Computed values

Pd5Ag2Te in No. 107, neutral Ag_Pd center (12-fold site), vs. pure elements, 32 atoms/cell by DFT-PBEsol -> formation energy 0.3 eV
In8N3P2As3 in Pm, neutral N vacancy (site 2 of 3), 32-atom cell, from the pure elements by DFT-HSE06 (remark: doubtful: it includes the strain energy of another functional's geometry) -> formation energy 0.1 eV
LaNi3Cu2 in No. 191, neutral V_La center, vs. pure elements, 36 atoms/cell by DFT-PBEsol -> formation energy 4.1 eV
Pd8Si2P in No. 2, neutral V_Si center, vs. pure elements, 33 atoms/cell by DFT-r2SCAN -> formation energy 2.7 eV